Calculated properties

compound, system, functional, remark, result
gaseous HfH(vinyl)3, name: hydridotrivinylhafnium, G0W0@ωB97X-D3(BJ)//ωB97X-D3(BJ), not checked against measurements, "binding energy of occupied level 1 (counted from the highest, with levels of like energy grouped) 9.8 eV; binding energy of occupied level 2 (counted from the highest, with levels of like energy grouped) 9.9 eV; binding energy of occupied level 3 (counted from the highest, with levels of like energy grouped) 9.9 eV; binding energy of occupied level 4 (counted from the highest, with levels of like energy grouped) 10.1 eV; binding energy of occupied level 5 (counted from the highest, with levels of like energy grouped) 10.8 eV; binding energy of occupied level 6 (counted from the highest, with levels of like energy grouped) 13.9 eV"
gaseous SeMe(CF3), name: methyl(trifluoromethyl)selenium, G0W0@ωB97X-D3(BJ)//ωB97X-D3(BJ), -, "binding energy of occupied level 1 (counted from the highest, with levels of like energy grouped) 9.5 eV; binding energy of occupied level 2 (counted from the highest, with levels of like energy grouped) 12.1 eV; binding energy of occupied level 3 (counted from the highest, with levels of like energy grouped) 13.1 eV; binding energy of occupied level 4 (counted from the highest, with levels of like energy grouped) 15.3 eV; binding energy of occupied level 5 (counted from the highest, with levels of like energy grouped) 15.4 eV; binding energy of occupied level 6 (counted from the highest, with levels of like energy grouped) 15.4 eV"
gaseous Ir(PF3)3, name: tris(trifluorophosphine)iridium, G0W0@ωB97X-D3(BJ)//ωB97X-D3(BJ), not checked against measurements, "binding energy of occupied level 1 (counted from the highest, with levels of like energy grouped) 8.0 eV; binding energy of occupied level 2 (counted from the highest, with levels of like energy grouped) 9.0 eV; binding energy of occupied level 3 (counted from the highest, with levels of like energy grouped) 9.4 eV; binding energy of occupied level 4 (counted from the highest, with levels of like energy grouped) 9.7 eV; binding energy of occupied level 5 (counted from the highest, with levels of like energy grouped) 10.0 eV; binding energy of occupied level 6 (counted from the highest, with levels of like energy grouped) 10.9 eV"
gaseous HfCl3(O2CH), name: trichloro(formato)hafnium, G0W0@ωB97X-D3(BJ)//ωB97X-D3(BJ), not checked against measurements, "binding energy of occupied level 1 (counted from the highest, with levels of like energy grouped) 11.8 eV; binding energy of occupied level 2 (counted from the highest, with levels of like energy grouped) 12.2 eV; binding energy of occupied level 3 (counted from the highest, with levels of like energy grouped) 12.6 eV; binding energy of occupied level 4 (counted from the highest, with levels of like energy grouped) 12.6 eV; binding energy of occupied level 5 (counted from the highest, with levels of like energy grouped) 12.8 eV; binding energy of occupied level 6 (counted from the highest, with levels of like energy grouped) 13.0 eV"
gaseous SnMe3(OCH2CF3), "name: trimethyl(2,2,2-trifluoroethoxo)tin", G0W0@ωB97X-D3(BJ)//ωB97X-D3(BJ), -, "binding energy of occupied level 1 (counted from the highest, with levels of like energy grouped) 10.0 eV"
gaseous B(OH)3, name: trihydroxyborane, G0W0@ωB97X-D3(BJ)//ωB97X-D3(BJ), -, "binding energy of occupied level 1 (counted from the highest, with levels of like energy grouped) 12.5 eV; binding energy of occupied level 2 (counted from the highest, with levels of like energy grouped) 14.1 eV; binding energy of occupied level 3 (counted from the highest, with levels of like energy grouped) 15.0 eV; binding energy of occupied level 4 (counted from the highest, with levels of like energy grouped) 18.8 eV; binding energy of occupied level 5 (counted from the highest, with levels of like energy grouped) 19.8 eV"
gaseous HfF2Cl, name: chlorodifluorohafnium, G0W0@ωB97X-D3(BJ)//ωB97X-D3(BJ), not checked against measurements, "binding energy of occupied level 1 (counted from the highest, with levels of like energy grouped) 8.2 eV; binding energy of occupied level 2 (counted from the highest, with levels of like energy grouped) 12.5 eV; binding energy of occupied level 3 (counted from the highest, with levels of like energy grouped) 13.4 eV; binding energy of occupied level 4 (counted from the highest, with levels of like energy grouped) 15.2 eV; binding energy of occupied level 5 (counted from the highest, with levels of like energy grouped) 15.6 eV; binding energy of occupied level 6 (counted from the highest, with levels of like energy grouped) 16.0 eV"
gaseous CMe4, name: neopentane, G0W0@ωB97X-D3(BJ)//ωB97X-D3(BJ), -, "binding energy of occupied level 1 (counted from the highest, with levels of like energy grouped) 11.6 eV; binding energy of occupied level 2 (counted from the highest, with levels of like energy grouped) 13.1 eV; binding energy of occupied level 3 (counted from the highest, with levels of like energy grouped) 14.2 eV; binding energy of occupied level 4 (counted from the highest, with levels of like energy grouped) 15.5 eV; binding energy of occupied level 5 (counted from the highest, with levels of like energy grouped) 18.0 eV"
gaseous AlH(tBu), name: (tert-butyl)hydridoaluminium, G0W0@ωB97X-D3(BJ)//ωB97X-D3(BJ), not checked against measurements, "binding energy of occupied level 1 (counted from the highest, with levels of like energy grouped) 7.4 eV; binding energy of occupied level 2 (counted from the highest, with levels of like energy grouped) 9.2 eV; binding energy of occupied level 3 (counted from the highest, with levels of like energy grouped) 9.7 eV; binding energy of occupied level 4 (counted from the highest, with levels of like energy grouped) 11.8 eV; binding energy of occupied level 5 (counted from the highest, with levels of like energy grouped) 12.3 eV; binding energy of occupied level 6 (counted from the highest, with levels of like energy grouped) 12.9 eV"
gaseous Rh(hfac)(C2H4)2, name: bis(ethylene)(hexafluoroacetylacetonato)rhodium, G0W0@ωB97X-D3(BJ)//ωB97X-D3(BJ), not checked against measurements, "binding energy of occupied level 1 (counted from the highest, with levels of like energy grouped) 8.2 eV; binding energy of occupied level 2 (counted from the highest, with levels of like energy grouped) 9.0 eV; binding energy of occupied level 3 (counted from the highest, with levels of like energy grouped) 9.1 eV; binding energy of occupied level 4 (counted from the highest, with levels of like energy grouped) 9.3 eV; binding energy of occupied level 5 (counted from the highest, with levels of like energy grouped) 9.9 eV; binding energy of occupied level 6 (counted from the highest, with levels of like energy grouped) 10.5 eV"
gaseous Pd(allyl)F, name: (allyl)fluoropalladium, G0W0@ωB97X-D3(BJ)//ωB97X-D3(BJ), not checked against measurements, "binding energy of occupied level 1 (counted from the highest, with levels of like energy grouped) 9.3 eV; binding energy of occupied level 2 (counted from the highest, with levels of like energy grouped) 9.7 eV; binding energy of occupied level 3 (counted from the highest, with levels of like energy grouped) 10.3 eV; binding energy of occupied level 4 (counted from the highest, with levels of like energy grouped) 10.4 eV; binding energy of occupied level 5 (counted from the highest, with levels of like energy grouped) 11.0 eV; binding energy of occupied level 6 (counted from the highest, with levels of like energy grouped) 12.0 eV"
gaseous Ni(CO)3(SMe2), name: tricarbonyl(dimethyl sulfide)nickel, G0W0@ωB97X-D3(BJ)//ωB97X-D3(BJ), not checked against measurements, "binding energy of occupied level 1 (counted from the highest, with levels of like energy grouped) 7.6 eV; binding energy of occupied level 2 (counted from the highest, with levels of like energy grouped) 7.7 eV; binding energy of occupied level 3 (counted from the highest, with levels of like energy grouped) 8.5 eV; binding energy of occupied level 4 (counted from the highest, with levels of like energy grouped) 8.6 eV; binding energy of occupied level 5 (counted from the highest, with levels of like energy grouped) 10.0 eV; binding energy of occupied level 6 (counted from the highest, with levels of like energy grouped) 12.3 eV"
gaseous PO(OMe)2, name: dimethoxooxophosphorus, G0W0@ωB97X-D3(BJ)//ωB97X-D3(BJ), not checked against measurements, "binding energy of occupied level 1 (counted from the highest, with levels of like energy grouped) 9.1 eV; binding energy of occupied level 2 (counted from the highest, with levels of like energy grouped) 11.4 eV; binding energy of occupied level 3 (counted from the highest, with levels of like energy grouped) 11.7 eV; binding energy of occupied level 4 (counted from the highest, with levels of like energy grouped) 12.0 eV; binding energy of occupied level 5 (counted from the highest, with levels of like energy grouped) 12.8 eV; binding energy of occupied level 6 (counted from the highest, with levels of like energy grouped) 13.2 eV"
gaseous Ru(EtCp)2, name: bis(ethylcyclopentadienyl)ruthenium, G0W0@ωB97X-D3(BJ)//ωB97X-D3(BJ), not checked against measurements, "binding energy of occupied level 1 (counted from the highest, with levels of like energy grouped) 7.2 eV; binding energy of occupied level 2 (counted from the highest, with levels of like energy grouped) 8.1 eV; binding energy of occupied level 3 (counted from the highest, with levels of like energy grouped) 8.5 eV; binding energy of occupied level 4 (counted from the highest, with levels of like energy grouped) 9.7 eV; binding energy of occupied level 5 (counted from the highest, with levels of like energy grouped) 9.9 eV; binding energy of occupied level 6 (counted from the highest, with levels of like energy grouped) 11.9 eV"
gaseous YCl2, name: yttrium dichloride, G0W0@ωB97X-D3(BJ)//ωB97X-D3(BJ), not checked against measurements, "binding energy of occupied level 1 (counted from the highest, with levels of like energy grouped) 6.8 eV; binding energy of occupied level 2 (counted from the highest, with levels of like energy grouped) 11.7 eV; binding energy of occupied level 3 (counted from the highest, with levels of like energy grouped) 11.8 eV; binding energy of occupied level 4 (counted from the highest, with levels of like energy grouped) 12.1 eV; binding energy of occupied level 5 (counted from the highest, with levels of like energy grouped) 12.7 eV; binding energy of occupied level 6 (counted from the highest, with levels of like energy grouped) 24.0 eV"
gaseous NiMe2, name: dimethylnickel, G0W0@ωB97X-D3(BJ)//ωB97X-D3(BJ), not checked against measurements; a ground state's spin is unsure, "binding energy of occupied level 1 (counted from the highest, with levels of like energy grouped) 8.8 eV; binding energy of occupied level 2 (counted from the highest, with levels of like energy grouped) 9.5 eV; binding energy of occupied level 3 (counted from the highest, with levels of like energy grouped) 9.9 eV; binding energy of occupied level 4 (counted from the highest, with levels of like energy grouped) 10.4 eV; binding energy of occupied level 5 (counted from the highest, with levels of like energy grouped) 10.9 eV; binding energy of occupied level 6 (counted from the highest, with levels of like energy grouped) 11.0 eV"